DFT results

ZrMo2O8 (space group C2/m); vdW-DF2; calculated widest gap near the Fermi level 2.854 eV; calculated gap between filled and empty levels 2.854 eV
cadmium indate (space group I4_1/amd, No. 141), tellurium atom occupying a cadmium lattice site, 1 of 4 replaced; TASK; net spin moment of the cell 0.000 μB; largest spin moment on one atom 0.002 μB